First-principles data

Compound, Symmetry, Theory, Electron effective mass me* along the a direction [m_0]
Ba2CeZnSe5, Cmc21, r2SCAN+rVV10, 9.2